Simulation summary

Cu2ZnSiS4 (space group Pc) by r²SCAN => electrons' distance to the next band at their edge 0.52 eV, holes' least distance to the next band, among the states near their edge 0.01 eV, hole mass in the lightest direction 1.12 mₑ, hole mass in the heaviest direction 2.07 mₑ, distance from the holes' edge to the other spin's 0.00 eV, holes' distance to the next band at their edge 0.04 eV
tetragonal NdAgAs2 (space group P4/nmm) by r²SCAN (remark: 4f levels left out) => computed band gap 0.0 eV
rhombohedral HgGa4As4S (space group R3m) by DD-RSH-CAM with spin-orbit coupling => computed excess of the least direct gap over the band gap by DD-RSH-CAM 0.00 eV
rhombohedral Bi2SeS2 (space group R-3m) by G0W0 from r2SCAN => computed band gap by G0W0 1.35 eV
rhombohedral CsZr2Sb3O12 (space group R-3c) by r²SCAN => volume 18 Å³ per atom
PbSb2Te4 (space group R-3m) by r2SCAN+rVV10 => density 6.83 g/cm³, energy above competing phases 9 meV/atom, cohesive energy 2.87 eV/atom
ThW2Si2C (space group P4/mmm) by r²SCAN => shear modulus 112 GPa, Young's modulus 286 GPa
hexagonal CaRh6As4 (space group P-6m2), (11-21) slab by r²SCAN => surface energy 1.4 J/m²
triclinic Ag2CuPO4 (space group P1) by HSE => formation energy -1.2 eV per atom
monoclinic CaAlSiN3 (space group P21), (101) slab by r²SCAN => semilocal ionisation energy 5.05 eV, semilocal electron affinity 1.21 eV
trigonal Ca6N3HCl2 (space group P-3m1) by r2SCAN+rVV10 => formation energy -1.6 eV per atom
trigonal Zr2TiC3 (space group P-3m1) by r²SCAN => density 6.09 g/cm³, energy above competing phases 56 meV/atom, cohesive energy 7.42 eV/atom, states at Fermi level 0.13 per eV per atom
Heusler Co2TiSn (space group Fm-3m) by r²SCAN => density 8.50 g/cm³, energy above competing phases -69 meV/atom, cohesive energy 4.69 eV/atom, states at Fermi level 0.21 per eV per atom [experiment: density = 8.49 g/cm³ (AlCu2Mn type, X-ray density)]
monoclinic Ti2Si2O7 (space group C2/m), compare: mixture by BEEF-vdW against the same mixture relaxed again (remark: relaxed again into space group P-1) => energy in BEEF-vdW above the mixture of its competing phases 69 meV per atom
KNaCdO2 (space group C2/m) by the study of doping limits (r2SCAN, against HSE06's band edges) => n-type doping limit below the conduction-band bottom 0.039 eV
hexagonal BaSn3O4 (space group P-62c), Si at an interstitial site by the study of a defect (r2SCAN, against HSE06's band edges) => defect's formation energy in mid-gap, under the growth that favours it 4.60 eV, interstitial's formation energy in mid-gap, from its element 0.70 eV